DFT results

- Ta11Cr in Cmmm: MACE-MPA-0 (machine-learned potential) (remark: without LO-TO splitting) top optical phonon 187 cm-1
- W3Ta2TiAl2 in Pm: PET-OMat-S (machine-learned potential) shear modulus (Hill average) 87.36 GPa, Young's modulus (Hill average) 227.5 GPa, Poisson's ratio (Hill average) 0.302, longitudinal speed of sound in a polycrystal 4.891 km/s, transverse speed of sound in a polycrystal 2.604 km/s, elastic Debye temperature 341.2 K
- lead hexafluorozirconate in Cmme: DFT-LDA calculated band gap 4.92 eV
- C6H9BrN2Se2 in C2/c: PBEsol+D3(BJ) (remark: doubtful) hole mass (harmonic mean over directions) 2.976 m_e
- D019 MoCo3, +1% equibiaxial strain in (0001), other strain components zero: EAM (force field) energy relative to the unstrained cell 2.770 meV/atom, mean in-plane stress, positive in tension 3.574 GPa
- ordered RbNaLiSb0.5P0.5 in Pm: DFT-LDA (remark: doubtful: it includes the strain energy of another functional's geometry) energy of formation -0.46 eV/atom
- LiAg2SbSe4 in I-4: HSE06 hybrid DFT calculated smallest direct gap 1.175 eV
- MgSe2 in C2/c: HSE06 hybrid DFT (remark: doubtful: it includes the strain energy of another functional's geometry) energy of formation -0.84 eV/atom
- orthorhombic WSnO4, under +1.5% shear between [001] and [100]: HSE06 hybrid DFT calculated band gap 2.18 eV; vs experiment: unstrained WSnO4 (α, orthorhombic, Pnna): band gap = 1.7 eV
- A15 Ta3Sn: M06-SX calculated band gap 0.00 eV; vs experiment: band gap = 0 eV (A15, a metal, no gap)
- SrNbF6 in Fm-3m, -3.6% uniaxial strain along [110]: GGA-PBEsol volume 20.7 Å³/atom
- BaOsF6 in R-3m: rMS-RPBEl net moment 0.25 μB/atom